Crystal  Space group  System  Theory  Remark  Result
clean Ir(111)  -  ordered monolayer of the carboxylic acid C12H24O2 (R-COOH → RCOO* + ½ H2, R = undecyl), 4.49 molecules per nm², 2 per cell  rev-vdW-DF2  not checked against measurements  work function Φ of the uncoated substrate 5.78 eV
the reaction Sc(Me-amd)Cp2* + H* → ScCp2* + HMe-amd* on Al/Sc-terminated Al3Sc(111) precovered with 6.9 H per nm²  -  2.03 nm² cell, HMe-amd: N,N'-dimethylacetamidine, Me-amd: N,N'-dimethylacetamidinate  harmonic transition-state theory on RPBE//rev-vdW-DF2  the layer rearranges into a higher form than its reference, and a lower one may exist; the search may have missed a lower arrangement of the layer; only an estimate, as no saddle converged; may be too fast, as any rise to the separated fragments isn't counted  200 °C forward rate constant per site at unit coverages, log10(k/s⁻¹) -15.6; 300 °C forward rate constant per site at unit coverages, log10(k/s⁻¹) -10.9; 400 °C forward rate constant per site at unit coverages, log10(k/s⁻¹) -7.5
amorphous InZnO_x (In/Zn = 2/1)  -  O atom (neighbours In at 2.11 Å (which has 5 O), In at 2.17 Å (6 O), In at 2.26 Å (5 O), Zn at 2.27 Å (5 O)), defect-free, quenched sample 5  LAK ΔSCF on r2SCAN geometries  not checked against measurements; a learned potential made the glass  ΔBE(O 1s) relative to the O mean in the defect-free film -0.21 eV
the aqueous cleavage of the Ge-O bond of Ge(OH)3-OGe(OH)3 (a cluster model of GeO2) by acid hydrolysis with H3O⁺  -  1 further explicit water, etchant at 1 mol/L, associative path  ωB97M-V/SMD//B3LYP-D4  this method missed its lab check; with so few waters the barrier may be far off  activation free energy at 25 °C (largest rise from the reactants or any earlier minimum) 50.5 kJ mol⁻¹; per-bond log10 TST rate (rate in s⁻¹) for 1 M etchant at T = 25 °C 3.9; log10 k_Eyring (second order, per bond, k in L mol⁻¹ s⁻¹, dilute limit, 25 °C) 3.9
zirconium diboride  P6/mmm  antimony diffusion by exchange with a vacancy, on Zr's site, paired with a vacancy of Zr  optB86b-vdW on r2SCAN geometries  not checked against measurements; may not be converged with the cell's size  vacancy–solute binding energy, positive for attraction 0.63 eV
amorphous GaZnO_x (Ga/Zn = 1/2)  -  metal atom (of those within 4 Å) whose 1s level changes most at an O vacancy (charge +2)  LAK on r2SCAN geometries  such values missed their lab check; a learned potential made the glass; some sites include a lasting rearrangement of the glass  average magnitude of C_Q(⁷¹Ga) over 6 such Ga sites 41.4 MHz; minimum absolute ⁷¹Ga quadrupolar coupling constant C_Q among 6 sites where that atom is Ga 13.4 MHz; absolute ⁷¹Ga C_Q (highest of 6 sites where that metal is Ga) 66.9 MHz; SD (1σ) of absolute ⁷¹Ga C_Q values (6 Ga sites) 26.2 MHz; mean abs. C_Q(⁷¹Ga), 3 GaO_3 sites 65.0 MHz; mean abs. C_Q(⁷¹Ga), 3 GaO_4 sites 17.7 MHz
a Si dangling bond (backed by two O and one Si) with added NH2 near the interface of SiO2 on Si0.75Ge0.25(110) strained to Si  -  1.4 Å into the amorphous SiO2 from interface 1  hybrid DFT (HSE06)  one site in one model  total spin moment in charge state 0 0.00 μB
transition state for F diffusion into Mo(100)  -  1.3 F atoms/nm², between its most stable site up to 2.15 Å deep and that 2.15 to 4.3 Å deep  rev-vdW-DF2  -  largest atomic displacement in the host lattice 0.45 Å; host-lattice strain energy 2.35 eV
amorphous InGaZnO_x (In/Ga/Zn molar ratio 2/3/1)  -  Ga atom (bonded to 5 O; 2.54 Å from the defect) at an O vacancy holding one H (charge +1; as H on metal; the missing O was bonded to 2 In and 2 Ga; nearest metals Ga at 1.9 Å, In at 2.3 Å, Ga at 2.5 Å, In at 2.8 Å and Ga at 3.6 Å)  DFT (r2SCAN)  not checked against measurements; a learned potential made the glass; without the cell's charged background, about 0.2 eV higher per unit of positive charge; with the core hole its sign may differ  initial-state Ga 1s core-level binding energy shift relative to the Ga average in the defect-free film 0.04 eV; defect-induced initial-state shift in the Ga 1s binding energy of the same atom 0.14 eV
gas-phase abstraction Ir(cod)Cp + H → Ir(cyclo[CH2CH2CHCHCH2CHCHCH])Cp + H2  -  cod: 1,5-cyclooctadiene  transition-state theory with Eckart tunneling on ωB97M-V//ωB97X-D3(BJ)  not checked against measurements  log₁₀[k∞(100 °C)/(cm³ molec⁻¹ s⁻¹)] -13.1; log₁₀[k∞(200 °C)/(cm³ molec⁻¹ s⁻¹)] -12.6; log₁₀[k∞(300 °C)/(cm³ molec⁻¹ s⁻¹)] -12.3; log₁₀[k∞(400 °C)/(cm³ molec⁻¹ s⁻¹)] -12.0
α-cristobalite SiO2(101) with 4.9 single silanols per nm²  -  reaction O-AlH2(NEtMe2)* + NH3 → O-AlH(NH2)(NEtMe2)* + H2 (co-reactant's ligand exchange; following O-H* + AlH3(NEtMe2) → O-AlH2(NEtMe2)* + H2; the grafted Al is bonded to one O of the surface), 1.63 nm² cell  RPBE//r2SCAN+rVV10  r2SCAN+rVV10 missed its lab check on barriers; a lower path may exist  ΔE‡ relative to the adsorbed reactants 0.75 eV; energy of the activated complex with the isolated reactants taken as zero 0.50 eV; back-reaction barrier from the surface-bound products 1.09 eV
WOF4 + CH3CH2OH → WO(CH3CH2O)F3 + HF (gas-phase protonolysis)  -  -  CCSD(T)//ωB97X-D3(BJ)  the same calculation in ωB97M-V missed its lab check on transition metals' reaction enthalpies  enthalpy of reaction at 298 K -7.9 kJ mol⁻¹